{"formula": "Y4Te5Se3", "sg": "Fmm2", "xc": "optPBE-vdW", "electronic DOS in a window of about ±0.4 eV centered on the Fermi energy [states/eV per atom]": 0.185}